Computed values

[PBEsol ΔSCF on r2SCAN+rVV10 geometries] bare In0.5Ga0.5As(110), surface In atom (bonded to 3 As, and to N of the adsorbate; 0.4 Å below the adsorbate-free surface's top heavy atom) beside intact adsorbed SiMe3(NMe2), coverage 0.69 per nm² (remark: its lab check passed, but had no case like this; the alloy is an ordered stand-in): In 3d5/2 binding energy shift relative to the substrate peak = 0.10 eV
[PBEsol ΔSCF on r2SCAN+rVV10 geometries] hydroxylated (111) surface of bixbyite-type In₂O₃ with a bridging OH coverage of 3.4 nm⁻², surface In atom (bonded to 6 O; 1.7 Å below the adsorbate-free surface's top heavy atom) beside reacted HCl (split into Cl (on In) and H (on O)), surface coverage 0.56 nm⁻² (remark: its lab check passed, but had no case like this; other products may be lower): In 3d5/2 binding energy shift relative to the substrate peak = 0.37 eV
[HSE06 ΔSCF on r2SCAN+rVV10 geometries] bare InP (110) substrate, surface In atom (bonded to 3 P, and to In of the adsorbate; level with the adsorbate-free surface's top heavy atom) beside reacted InMe3 (split into C2H6In (on In and P) and CH3 (on P)), surface coverage 0.68 nm⁻² (remark: its lab check passed, but had no case like this; other products may be lower): In 3d5/2 binding energy shift relative to the substrate peak = -0.54 eV
[RPBE ΔSCF on r2SCAN+rVV10 geometries] CoSi₂(111) without adsorbates, its outer trilayer consisting of one Co plane between two Si planes, In atom (bonded to 3 C, and to Co of the surface) of intact adsorbed InMe3, surface coverage 0.91 nm⁻² (remark: not checked against measurements; at best metastable, as a reacted form is lower): work-function-corrected In 3d5/2 core-level shift relative to In bonded to 3 C in gaseous InMe3 (adsorbate-free surface Φ added) = -2.87 eV
[r2SCAN ΔSCF on r2SCAN+rVV10 geometries] clean Cu(111), In atom (bonded to 3 C, and to 3 Cu of the surface) of intact adsorbed (3-dimethylaminopropyl)dimethylindium, surface coverage 1.14 nm⁻² (remark: not checked against measurements; partly dissociated, with a bond stretched by over 18%; at best metastable, as a reacted form is lower): core-level In 3d5/2 binding-energy shift (relative to In bonded to 3 C and N in gaseous InMe2(dmp), after adding the adsorbate-free surface's work function) = -1.24 eV, initial-state part of the In 3d5/2 shift (relative to In bonded to 3 C and N in gaseous InMe2(dmp), after adding the adsorbate-free surface's work function) = 1.19 eV, final-state (screening) part of the In 3d5/2 shift (relative to In bonded to 3 C and N in gaseous InMe2(dmp), after adding the adsorbate-free surface's work function) = -2.43 eV